DFT results

PBEsol predicts that In2GaAlO6 (Cm) (+2% biaxial strain in the (001) plane, other dimensions held) has a harmonic average of the effective mass of holes over crystal directions of 3.207 m_e, a strain energy of 8.724 meV atom⁻¹ and a mean in-plane stress σ<sub>∥</sub> (positive = tensile) of 6.080 GPa. r2SCAN gives SrGe<sub>2</sub>O<sub>5</sub> (P-1, #2) (remark: doubtful) a harmonic average of the effective mass of holes over crystal directions of 2.788 m_e. AM05 predicts that SiMoN<sub>2</sub>F<sub>4</sub> (Amm2, #38) (remark: doubtful) has a harmonic average of the effective mass of holes over crystal directions of 1.639 m_e. PBEsol gives SrBaZr<sub>2</sub>O<sub>6</sub> (P4/mmm, #123) (remark: doubtful) a harmonic average of the effective mass of holes over crystal directions of 1.197 m_e. LDA gives a sheet of BiCl3 (+1.6% uniaxial strain in its plane, at right angles to a shortest lattice vector, other dimensions held) (remark: doubtful) a harmonic average of the effective mass of holes over crystal directions of 3.889 m_e. r2SCAN gives KCaI<sub>3</sub> (P4/mbm, #127) (remark: doubtful) a harmonic average of the effective mass of holes over crystal directions of 0.860 m_e. LDA gives ordered In0.5Ga0.5AlO3 (No. 8) (+1% biaxial strain in the (001) plane, other dimensions held) a harmonic average of the effective mass of holes over crystal directions of 0.994 m_e and a mean in-plane stress σ<sub>∥</sub> (positive = tensile) of 2.896 GPa. LDA (VWN) predicts that ScGaN<sub>2</sub> (P3m1, #156) has a harmonic average of the effective mass of holes over crystal directions of 2.445 m_e. r2SCAN gives InF3 (R-3c) (remark: doubtful) a harmonic average of the effective mass of holes over crystal directions of 3.030 m_e. LDA gives a two-dimensional crystal of GeCrTe<sub>3</sub> (biaxially strained in plane by +2.4%) a harmonic average of the effective mass of holes over crystal directions of 0.238 m_e and a largest atomic spin magnetic moment of 2.869 μ_B. PBE+D3(BJ) predicts that Mo<sub>2</sub>S<sub>3</sub>Te (P3m1, #156) ((0001) biaxial strain, ε<sub>∥</sub> = -4.5%, ε<sub>⊥</sub> = 0) (remark: doubtful: the gap is so narrow that the bands may be inverted) has a harmonic average of the effective mass of holes over crystal directions of 0.690 m_e. PBE predicts that cubic perovskite RbNbO<sub>3</sub> (remark: doubtful) has a harmonic average of the effective mass of holes over crystal directions of 1.487 m_e. r²SCAN+D3(BJ)-ATM+SOC gives a two-dimensional crystal of CaHI (remark: doubtful) a harmonic average of the effective mass of holes over crystal directions of 0.978 m_e. BLYP predicts that CuGa<sub>2</sub>Al<sub>3</sub>O<sub>8</sub> (P1, #1) has a harmonic average of the effective mass of holes over crystal directions of 6.088 m_e. PBEsol predicts that Li<sub>2</sub>TaNbO<sub>6</sub> (R-3, #148) ((0001) in-plane biaxial strain of +0.8%) has a harmonic average of the effective mass of holes over crystal directions of 1.716 m_e, a strain energy of 0.838 meV atom⁻¹ and a mean in-plane stress σ<sub>∥</sub> (positive = tensile) of 1.935 GPa. PBE gives GeF<sub>2</sub> (P2<sub>1</sub>2<sub>1</sub>2<sub>1</sub>, #19) (+3% strain applied along the [001] axis) a harmonic average of the effective mass of holes over crystal directions of 2.430 m_e. LDA gives MgTiO<sub>3</sub> (P4mm, #99) (at 15 GPa) (remark: doubtful) a harmonic average of the effective mass of holes over crystal directions of 1.378 m_e. GLLB-SC predicts that Sc2GaAlO6 (Cm) (at 7.5 GPa) (remark: doubtful) has a harmonic average of the effective mass of holes over crystal directions of 7.777 m_e. PBEsol predicts that GeSi<sub>4</sub>C<sub>5</sub> (I-4, #82) has a harmonic average of the effective mass of holes over crystal directions of 0.469 m_e, a Voigt–Reuss–Hill shear modulus of 179.4 GPa, a Young's modulus (Voigt–Reuss–Hill average) of 420.7 GPa, a c<sub>11</sub> of 416.6 GPa and a c<sub>12</sub> of 92.81 GPa. r2SCAN predicts that In<sub>2</sub>GaAlS<sub>6</sub> (R3, #146) has a harmonic average of the effective mass of holes over crystal directions of 0.675 m_e. r2SCAN predicts that Hf<sub>3</sub>Si<sub>3</sub>N<sub>8</sub> (P31c, #159) (keeping the Ge<sub>3</sub>Si<sub>3</sub>N<sub>8</sub> lattice) has a harmonic average of the effective mass of holes over crystal directions of 1.867 m_e. LDA predicts that lime (CaO) (at 0.5 GPa) has a harmonic average of the effective mass of holes over crystal directions of 0.795 m_e. LDA predicts that Al<sub>3</sub>B<sub>3</sub>N<sub>5</sub>P (Amm2, #38) has a harmonic average of the effective mass of holes over crystal directions of 1.251 m_e. LDA predicts that Sc<sub>3</sub>InN<sub>4</sub> (C2/m, #12) has a harmonic average of the effective mass of holes over crystal directions of 0.554 m_e. PBE predicts that CdZn<sub>5</sub>SeTe<sub>5</sub> (P3m1, #156) has a harmonic average of the effective mass of holes over crystal directions of 0.296 m_e. PBEsol gives Mg<sub>2</sub>Zn<sub>3</sub>O<sub>5</sub> (Imm2, #44) (-1% strain applied along the [100] axis) a harmonic average of the effective mass of holes over crystal directions of 1.162 m_e, a strain energy of 0.473 meV atom⁻¹ and a σ<sub>uniaxial</sub> (tensile > 0) of -1.194 GPa. r²SCAN+rVV10 gives Sr<sub>2</sub>HfGeO<sub>6</sub> (Fm-3m, #225) (keeping the Sr<sub>2</sub>HfSnO<sub>6</sub> lattice) a harmonic average of the effective mass of holes over crystal directions of 1.255 m_e. TPSS gives HfZr<sub>3</sub>O<sub>8</sub> (Immm, #71) a harmonic average of the effective mass of holes over crystal directions of 1.971 m_e. PBE+D3(BJ) gives Bi4S3Te3 (R3m) (+1% biaxial strain in the (0001) plane) (remark: doubtful: the gap is so narrow that the bands may be inverted) a harmonic average of the effective mass of holes over crystal directions of 0.390 m_e. PBE predicts that Mg<sub>2</sub>SSe (R-3m, #166) ((11-20) in-plane biaxial strain of +2.4%) has a harmonic average of the effective mass of holes over crystal directions of 0.397 m_e. GFN1-xTB (tight binding) predicts that GaB<sub>5</sub>N<sub>6</sub> (P-62m, #189) ((11-20) biaxial strain, ε<sub>∥</sub> = -2.4%, ε<sub>⊥</sub> = 0) (remark: doubtful: it relaxed to a cell whose proportions differ from the given one's by over 8%) has a harmonic average of the effective mass of holes over crystal directions of 1.158 m_e, a strain energy of 12.91 meV atom⁻¹ and a mean in-plane stress σ<sub>∥</sub> (positive = tensile) of -8.519 GPa. PBEsol predicts that Ga<sub>5</sub>AlP<sub>6</sub> (Cm, #8) (+0.75% shear, axes [001] and [010]) has a harmonic average of the effective mass of holes over crystal directions of 0.220 m_e, a strain energy of 0.231 meV atom⁻¹ and a τ of 0.435 GPa.